the gas-phase dissociative electron attachment e⁻ + SbH2(OEt) → SbH(OEt) + H⁻ was studied in PBE0-D3(BJ)//ωB97X-D3(BJ) (remark: not checked against measurements), where its E_th (thermochemical, 0 K) equals 2.07 eV.
Within r2SCAN-D4//ωB97X-D3(BJ), the dissociative attachment process e + HfF(NH2) → F⁻ + Hf(NH2) in the gas phase (remark: not checked against measurements; the spin-orbit correction may lower a closed shell slightly too much) is found to have an E_th (thermochemical, 0 K) of 3.64 eV.